{"formula": "columbium carbide (NbC)", "sg": "P-6m2, #187", "xc": "DFT-PBE", "density of states within about 0.2 eV of the Fermi level [states/eV per atom]": 0.819, "mean Fermi velocity [10⁵ m/s]": 3.659}
{"formula": "Ga2NP", "sg": "P3m1", "case": "-3% biaxial strain in the (0001) plane", "xc": "SevenNet-l3i5 (machine-learned potential)", "energy relative to the unstrained cell [meV/atom]": 12.52, "mean in-plane stress, positive in tension [GPa]": -3.922}
{"formula": "L12 scandium trialuminide", "sg": "Pm-3m, #221", "case": "cell parameters taken from ScGa3", "xc": "PBEsol+SOC", "density of states within about 0.2 eV of the Fermi level [states/eV per atom]": 0.308}
{"formula": "awaruite (FeNi3)", "xc": "MEAM (force field)", "remark": "without LO-TO splitting", "highest zone-center phonon frequency [cm⁻¹]": 305}
{"formula": "W3Mo2", "sg": "C2/m", "case": "+1.6% biaxial strain in the (001) plane", "xc": "DFT-r2SCAN", "lattice constant a [Å]": 10.17, "lattice constant b [Å]": 3.215, "lattice constant c [Å]": 7.110, "density [g/cm³]": 15.26, "mean distance to the nearest neighbour [Å]": 2.741, "shortest distance from W to its first shell of neighbours [Å]": 2.740}
{"formula": "Ti2SiGe", "sg": "P2/m", "case": "-1.5% biaxial strain in the (001) plane", "xc": "PET-OMAD-S (machine-learned potential)", "remark": "without LO-TO splitting", "highest zone-center phonon frequency [cm⁻¹]": 374}
{"formula": "Li2PdSb", "sg": "F-43m, #216", "xc": "DFT (LDA)", "density of states within about 0.2 eV of the Fermi level [states/eV per atom]": 0.298, "mean Fermi velocity [10⁵ m/s]": 8.345, "Drude plasma energy (mean over directions) [eV]": 6.145, "resistivity times mean free path, ρλ (mean over directions) [10⁻¹⁶ Ω m²]": 11.28}
{"formula": "Mg2Hg3Te5", "sg": "Imm2, #44", "xc": "mBJ", "calculated band gap [eV]": 1.1}
{"formula": "PdCoSi2", "sg": "P21/m, #11", "xc": "MACE-MPA-0 (machine-learned potential)", "lowest optical phonon at the zone centre (negative if imaginary) [cm⁻¹]": 110.2}
{"formula": "Co2PtNi", "sg": "C2/m, #12", "case": "+3.6% biaxial strain in (001), no Poisson relaxation", "xc": "SCAN", "net magnetic moment [μB per atom]": 1.3}
{"formula": "W3MoS2Se6", "sg": "P3m1, #156", "case": "uniaxially strained by -2% along [1-100]", "xc": "PBE+D3(BJ)", "mean transverse strain [%]": 0.349}
{"formula": "GaBP2", "sg": "P3m1, #156", "case": "biaxially strained by -1.6% in the (0001) plane", "xc": "DFT-PBEsol", "volume [Å³ per atom]": 15}
{"formula": "HfGe2SiO8", "sg": "P2/m, #10", "xc": "SevenNet-l3i5 (machine-learned potential)", "remark": "without LO-TO splitting", "highest zone-center phonon frequency [cm⁻¹]": 841}
{"formula": "Sn2SSe", "sg": "Amm2, #38", "case": "cell parameters taken from Pb2SSe", "xc": "r2SCAN+rVV10", "calculated band gap [eV]": 0.8}
{"formula": "ZrPtS4", "sg": "P2/m, #10", "case": "biaxially strained by -3% in the (100) plane", "xc": "DFT-HSE06", "calculated smallest direct gap [eV]": 1.432}
{"formula": "HfSiC2", "sg": "R3m, #160", "case": "uniaxially strained by +1% along [1-100]", "xc": "DFT-PBE", "lowest optical phonon at the zone centre (negative if imaginary) [cm⁻¹]": 131.3, "mean electronic relative permittivity": 11.78, "long-wavelength refractive index (mean over directions)": 3.432}
{"formula": "defect chalcopyrite mercury selenogallate", "case": "biaxially strained by -2% in the (001) plane", "xc": "DFT-r2SCAN", "mean electron effective mass [electron masses]": 0.14}
{"formula": "InGa2Sb3", "sg": "I-4m2", "xc": "DFT-r2SCAN", "remark": "doubtful: it includes the strain energy of another functional's geometry", "formation energy [eV per atom]": -0.2}
{"formula": "Zn3AlPAs2", "sg": "P-6m2, #187", "xc": "PET-OMAD-S (machine-learned potential)", "volume [Å³ per atom]": 19}
{"formula": "Rb2VO3", "sg": "Cmce, #64", "xc": "PBE+U", "lattice constant a [Å]": 6.017, "lattice constant b [Å]": 12.29, "lattice constant c [Å]": 13.37}
{"formula": "Pt3Fe2Ni", "sg": "Pmm2", "case": "on the lattice of Mn3Fe2Ni", "xc": "DFT-PBEsol", "mean distance to the nearest neighbour [Å]": 2.354, "mean distance from the Pt site to its 12 nearest neighbours [Å]": 2.470}
{"formula": "Ba4Nb2O9", "sg": "P-3m1, #164", "xc": "SCAN", "remark": "doubtful", "hole mass (harmonic mean over directions) [m_e]": 2.253}
{"formula": "Mo2S3Se", "sg": "P-6m2, #187", "xc": "HSE06@PBE", "calculated smallest direct gap [eV]": 1.530}
{"formula": "MnFe2CoNi8", "sg": "C2/m, #12", "case": "uniaxially strained by +1% along [100]", "xc": "MEAM (force field)", "volume [Å³ per atom]": 11}